| compound | space group | case | method | calculated band gap Eg [eV] |
|---|---|---|---|---|
| monoclinic BaAs | C2/m | on the lattice of BaP | DFT (LDA) | 0.00 |
| hexagonal SrZnOTe | P6₃mc | - | r²SCAN+D3(BJ)-ATM | 2.48 |
| L21 Co₂FeAl | - | -3% biaxial strain in the (001) plane, other dimensions held | PBEsol+SOC | 0.00 |
| orthorhombic ordered Al₀.₇₅Ga₀.₂₅P₀.₂₅Sb₀.₇₅ | Amm2 | - | hybrid DFT (HSE06) | 0.42 |